GaN, As–Mn complex (As<sub>N</sub>–Mn<sub>Ga</sub>), charge 0, spin 2, about C3v symmetry, nucleus: Mn with 3 N at 1.99 to 2.00 Å and 1 As at 2.31 Å, part of the defect and with the most spin
functional: DD-PBE0 on HSE06 geometries
remark: not checked against measurements
quadrupole coupling eQVzz/h of ⁵⁵Mn: 124 MHz

gas-phase silylation TaH3Cp2 + SiH4 → TaH3(SiH3)Cp + CpH
functional: PBE0-D3(BJ)//ωB97X-D3(BJ)
remark: not checked against measurements; the saddle lies below the separated products
activation enthalpy at 298 K (from separated reactants, singlet path): 176.6 kJ/mol

4H-SiC (P6<sub>3</sub>mc, hexagonal), B substitutional on C neighboring a vanadium substitutional on Si, 4H polytype, charge -1, spin 1/2, on the quasi-cubic site of C and the quasi-cubic site of Si, about Cs symmetry, nucleus: Si with 3 C at 1.90 to 1.92 Å and 1 B at 1.92 Å, 3.21 Å from the atom with the most spin, mean of 2 alike
functional: r²SCAN on HSE06 geometries
remark: a mean over unlike nuclei or directions; sensitive to the k-mesh; the isotropic part lacks core polarization
isotropic ²⁹Si hyperfine coupling a: -39.5 MHz
axial ²⁹Si hyperfine coupling b (A∥ = a + 2b): -1.65 MHz

GeS<sub>2</sub> with an amorphous structure, reaction Ge-S + NH3 → Ge-NH2 + H-S of one molecule with one Ge-S bond, one site chosen for a low-lying TS, d(Ge–S) = 2.15 Å, ∠Ge–S–Ge = 105°, 3 S on the attacked Ge, 2 Ge on the leaving S
functional: r²SCAN+rVV10
remark: not checked against measurements; a learned potential made the glass
energy of the molecule beside the bond before it reacts (relative to the free gas and the empty glass): -1.96 eV

adsorbate-free Mo(110), surface Mo atom (bonded to H and 10 Mo; level with the adsorbate-free surface's top heavy atom; one of 4 alike) beside reacted SiH3(NEt2) (split into C4H11NSi (on Mo) and 2 × H (on Mo)), areal coverage of 0.89 per square nanometer
functional: PBEsol ΔSCF on r²SCAN+rVV10 geometries
remark: its lab check passed, but had no case like this; other products may be lower
core-level Mo 3d5/2 binding energy (from the Fermi level, calibrated to one measured line): 227.69 eV
core-level Mo 3d5/2 binding-energy shift (relative to the substrate's own line): -0.21 eV

5-atom Cu cluster on θ-TaN(0001) with a full layer of NH in the sites of the next N, lowest-energy structure lying parallel to the surface
functional: PBEsol
remark: an idealized termination; the flat form isn't level
shortest distance to a surface H atom: 1.95 Å
net Bader charge on the cluster: 1.10 e
adhesion energy against the free cluster frozen in this shape (positive if bound): 2.72 eV

monoclinic HfO<sub>2</sub> (P2<sub>1</sub>/c, monoclinic), F–In complex (F<sub>O</sub>–In<sub>Hf</sub>), 3-coordinate O site, mean O–Hf bond length 2.08 Å, spin-only moments 1 μB (charge -1) and 0 μB (charge -2)
functional: DD-r²SCAN
remark: one charge is never the lowest (negative U); it has rearranged away from the named sites; one vibration describes it poorly; the host also self-traps holes; such values missed their lab check
emission width at 0 K (hole capture at charge -2): 0.45 eV

MgAl<sub>2</sub>O<sub>4</sub> (Fd-3m, cubic), (311) facet, spinel structure, slab 14.6 Å thick, 1×1 periodicity, relaxed, cleaved so that one atomic layer is split between both sides, O termination on each side, for the O at a depth of 0.47 Å below the outermost atom of one face
functional: r2SCAN
remark: may depend on the slab's thickness
outward displacement from the bulk site: -0.03 Å
lateral displacement from the bulk site: 0.05 Å
Bader charge: -1.66 e
shortest O-Al distance: 1.866 Å

dissociation of adsorbed H<sub>2</sub> into 2 adsorbed H on Si-terminated NiSi<sub>2</sub>(111) precovered with Ni at 13.0 atoms/nm², cell cross-section 1.15 nm^2
functional: RPBE//rev-vdW-DF2
remark: it binds differently on the clean surface
energy of the transition state less that on the clean surface, both relative to the gas: -0.71 eV

ZnTe, Sc substitutional on Zn (Sc<sub>Zn</sub>), μ<sub>i</sub> = μ<sub>i</sub>(pure element) for every species
functional: r²SCAN+rVV10 with HSE06 band edges
remark: not checked against measurements
formation energy with Fermi level in mid gap: -0.74 eV
most stable charge with Fermi level in mid gap: 1 e

rutile SnO2 (P42/mnm), Hg on Sn's site, charge +1, spin 1/2, about C2h symmetry, nucleus: Sn with 6 O at 2.05 to 2.11 Å, 3.65 Å from the atom with the most spin, mean of 4 alike
functional: HSE06
remark: the isotropic part lacks core polarization
isotropic ¹¹⁹Sn hyperfine coupling a: 16.4 MHz
axial ¹¹⁹Sn hyperfine coupling b (A∥ = a + 2b): -0.77 MHz

α-cristobalite SiO<sub>2</sub>(101) with a single-silanol density of 4.9 nm⁻², reaction O-BCl2* + N2H4 → O-BCl(NHNH2)* + HCl (co-reactant's ligand exchange; following O-H* + BCl3 → O-BCl2* + HCl; the grafted B is bonded to one O of the surface), slab area 1.63 nm² per cell
functional: r²SCAN+rVV10
remark: the saddle covers only part of the step
zero-point correction to the activation barrier (from the adsorbed state): -0.06 eV
zero-point correction to the transition-state energy (relative to the separated reactants): 0.08 eV

vacuum-separated Hf<sub>0.5</sub>Zr<sub>0.5</sub>O<sub>2</sub> (101) slab containing 5 cation planes and constructed from the tetragonal structure (space group P42/nmc), indexed with a = 3.6 Å, b = 3.6 Å, c = 5.2 Å, alternating Hf/Zr planes, (1×2) surface cell, unpassivated
functional: LDA on r²SCAN+rVV10 geometries
remark: not checked against measurements; it may have no barrier to the lower form; only metastable
surface energy (mean of both faces): 1.4 J/m2
energy relative to the bulk monoclinic (P21/c) phase: 485.8 meV per cation
magnitude of the difference between its faces' vacuum levels: 0.02 eV

Zn on Si's site near the interface of amorphous SiO2 on amorphous InGaZnO4 (model 2), 5.7 Å into the amorphous SiO2 from interface 2, at a site bonded to 4 O, Fermi level at the VBM of amorphous InGaZnO4, against hcp Zn and Si
functional: HISS
remark: one site in one model; a hybrid's energy for a metal is a doubtful reference; not checked against measurements
formation energy (charge -1): 11.61 eV
formation energy (charge -2): 14.00 eV

the reaction acac* → CH3C(O)CHC(CH2)O* + H* on Al-terminated NiAl(100), acac: acetylacetonate
functional: rev-vdW-DF2
remark: this method missed its lab check
activation barrier from the adsorbed reactant: 0.74 eV

gaseous TiCp(NH2)2, name: diamido(cyclopentadienyl)titanium
functional: binary-encounter-Bethe (BEB) theory on G0W0 levels//ωB97X-D3(BJ)
remark: not checked against measurements
peak total electron-impact ionization cross section: 22.5 Å²
electron energy at the peak of the ionization cross section: 73 eV

zircon (ZrSiO<sub>4</sub>), F–La complex (F<sub>O</sub>–La<sub>Zr</sub>), charge 0, atom: F with 1 Si at 1.65 Å, 1 La at 2.41 Å and 1 Zr at 2.46 Å, part of the defect
functional: PBEsol ΔSCF on r²SCAN geometries
remark: such values missed their lab check, which had only other elements
core-level F 1s binding-energy shift (relative to F on O's site at charge +1): -0.31 eV

V_O + H near the Al<sub>2</sub>O<sub>3</sub>/In<sub>0.5</sub>Ga<sub>0.5</sub>As(110) interface, in amorphous Al<sub>2</sub>O<sub>3</sub> on top of In<sub>0.5</sub>Ga<sub>0.5</sub>As(110), 0.3 Å away from their boundary, interface 1
functional: r2SCAN
remark: one site in one model; includes a wider rearrangement of the stack; the carrier is trapped on other atoms nearby; the passivant doesn't stay bonded at the defect; its depth differs with its charge; not checked against measurements
binding energy (positive if bound) relative to a free H atom (charge +1 before and after): 2.95 eV

Bi-doped GaSb (F-43m, 5.5×10²⁰ cm⁻³, 3.12% of Sb sites substituted), ordered doping with neutral centers, lattice parameters constrained to undoped r2SCAN+rVV10 values, excluding spin-orbit coupling
functional: TASK on r²SCAN geometries
remark: not checked against measurements
number of free carriers per dopant in the host's bands: 0.00

reactant complex of the gas-phase ligand exchange W((CH3)3CN)2(N(CH3)2)2 + BH3 → WH((CH3)3CN)2(N(CH3)2) + BH2N(CH3)2, in the singlet electronic state
functional: r²SCAN-D4//ωB97X-D3(BJ)
remark: not checked against measurements
enthalpy at 298 K relative to the separated reactants: -171.7 kJ/mol

the aqueous cleavage of the Hf-N bond of Hf(OH)3-NHHf(OH)3 (a cluster model of the oxidised surface of a nitride of Hf) by OH⁻, 3 further explicit waters, etchant at 1 mol/L, hydrolysis
functional: B3LYP-D4/C-PCM
remark: this method missed its lab check; the metal has fewer neighbors than in many solids, so may react far more easily than its film; the metal may hold too few waters; ωB97M-V's barriers on metals are below measured ones; forms with a further bridge, which can be much lower, were left out
Gibbs energy rise at 25 °C (between the two points that set ωB97M-V's barrier): 49.2 kJ/mol

Li-doped CdTe (F-43m, 2.3×10²⁰ cm⁻³, 1.56% of Cd sites substituted), ordered doping with neutral centers, lattice parameters constrained to undoped r2SCAN+rVV10 values, excluding spin-orbit coupling
functional: r2SCAN
remark: not checked against measurements
number of free holes per dopant: 1

vapor-phase conversion of SiHCl<sub>3</sub> and SnCl<sub>4</sub> into SiCl<sub>4</sub> and SnHCl<sub>3</sub> by exchange of ligands
functional: r²SCAN-D4//ωB97X-D3(BJ)
remark: not checked against measurements
reaction enthalpy at 298 K: -18.3 kJ/mol

hafnon (HfSiO<sub>4</sub>), In hopping between interstitial positions, path: the lowest for long-range travel along one line, charge +1
functional: HSE06
remark: a rival form or path lies close; not checked against measurements
lowest principal value of the saddle's elastic dipole less the ground state's orientation average (positive if it expands the crystal): -1.0 eV
middle principal value of the saddle's elastic dipole less the ground state's orientation average (positive if it expands the crystal): -0.5 eV
highest principal value of the saddle's elastic dipole less the ground state's orientation average (positive if it expands the crystal): 2.1 eV

polar orthorhombic (Pca21) Hf0.5Zr0.5O2 with Zn on 3.12% of the cation sites and W on 3.12% of the cation sites, stress-free, one quasi-random Hf15Zr15ZnWO64 cell
functional: PBEsol
remark: not checked against measurements
mean optical permittivity: 5.41

protonolysis reaction Al(C<sub>2</sub>H<sub>5</sub>)I<sub>2</sub>(g) + HI(g) → AlI<sub>3</sub>(g) + C<sub>2</sub>H<sub>6</sub>(g)
functional: ωB97M-V//ωB97X-D3(BJ)
reaction enthalpy at 298 K: -133.1 kJ/mol
Gibbs energy of reaction at 100 °C and 1 bar: -127.5 kJ/mol
Gibbs energy of reaction at 200 °C and 1 bar: -126.0 kJ/mol
Gibbs energy of reaction at 300 °C and 1 bar: -124.3 kJ/mol
Gibbs energy of reaction at 400 °C and 1 bar: -122.4 kJ/mol

MgZnO<sub>2</sub> (Pmc21) with 12.5% of the Zn sites occupied by Si (2.6×10²¹ cm⁻³), chemically ordered alloy, supercell of neutral dopants, lattice constants from undoped r2SCAN, m dopant site, SOC not included
functional: HSE06 on r²SCAN geometries
remark: not checked against measurements; the host is distorted throughout the cell; the valence band edge is ill-defined
shift on doping of the lowest level into which the valence band edge splits: -0.446 eV
spectral weight of the lowest level into which the valence band edge splits: 16 %
shift on doping of the second-lowest level into which the valence band edge splits: -0.030 eV
spectral weight of the second-lowest level into which the valence band edge splits: 46 %

an O vacancy with added H near the interface of Si4O5N2 on Si(001), 0.6 Å into the amorphous Si4O5N2 from interface 1
functional: HSE06
remark: one site in one model; not checked against measurements
binding energy (positive if bound) relative to a free H atom (charge +1 before and after): 4.04 eV
binding energy (positive if bound) relative to a free H atom (charge 0 before and after): 3.05 eV
binding energy (positive if bound) relative to a free H atom (charge -1 before and after): 4.09 eV
binding energy (positive if bound) relative to a free H atom (Fermi level at the VBM of Si): 3.42 eV
binding energy (positive if bound) relative to a free H atom (Fermi level at mid-gap of Si): 3.05 eV
binding energy (positive if bound) relative to a free H atom (Fermi level at the CBM of Si): 3.60 eV

clean GaAs(111)B-2×2, reaction Ga(C2H5)3(g) → Ga(C2H5)2* + C2H5* (dissociative adsorption) at two atoms of one trimer (bare As and bare As), 1.66 nm² cell
functional: r²SCAN+rVV10
remark: not checked against measurements
adsorption energy before reaction (negative if bound): -0.79 eV
reaction energy (from the separated reactants to the product, at the best site found): -1.31 eV

breakdown of Hf(HI)NI already adsorbed on Hf/N-terminated HfN(100) into HfNI* and HI*
functional: harmonic transition-state theory on RPBE//rev-vdW-DF2
remark: a lower path, on which other bonds change too, may exist; freeing the products takes more than this barrier; the saddle is mainly another motion than the bond's breaking; a reactant or product has no intact minimum
log10 of the forward rate constant in s⁻¹ (200 °C): 9.0
log10 of the forward rate constant in s⁻¹ (300 °C): 9.7
log10 of the forward rate constant in s⁻¹ (400 °C): 10.1

Nb adatom on Ta(110)
functional: r²SCAN+rVV10
remark: functionals disagree on its spin
distance to the nearest Ta atom (at its lowest site): 2.58 Å
height above the clean surface's outermost atom (at its lowest site): 1.87 Å
Bader charge (at its lowest site): -0.07 e
magnitude of its Hirshfeld spin moment (at its lowest site): 1.18 μB

mono-Br-terminated Si(100)-(2×1) (one Br bonded to each dimer atom), etch step (*Si)2(*SiBr)SiBr + F(g) → (*Si)2SiBrF + *SiBr• (F• breaking the Si-Si dimer bond), 1.18 nm^2 surface supercell
functional: HSE06-D3(BJ)//r²SCAN+rVV10
remark: not checked against measurements
adsorption energy before reaction (negative if bound): -0.57 eV
reaction energy (from the separated reactants to the product, at the best site found): -3.44 eV